Simulation summary

## gaseous Te(tBu)2, name: bis(tert-butyl)tellurium
ωB97M-V//ωB97X-D3(BJ) results
tellurium 5p content of the orbital vacated by vertical electron removal: 95 %
hole-orbital RMS radius (vertical ionisation): 1.7 Å

## gaseous Te(CF3)Cl, name: chloro(trifluoromethyl)tellurium
ωB97M-V//ωB97X-D3(BJ) results
tellurium 5p content of the orbital vacated by vertical electron removal: 83 %
chlorine 3p content of the orbital vacated by vertical electron removal: 14 %
hole-orbital RMS radius (vertical ionisation): 1.7 Å